First-principles data

At the PBEsol on r²SCAN+rVV10 geometries level, Al/Cl co-substituted anatase TiO2 with 2 Al on the Ti sublattice and 2 Cl on the O sublattice per 8 f.u. (lowest-energy config. found, stress = 0, SG P-1, ideal anatase axes, a ≤ b) (remark: this method missed its lab check) shows a high-frequency dielectric constant along a of 5.05, an ε∞ along b of 5.19 and a cc component of the high-frequency dielectric tensor ε∞ of 4.41.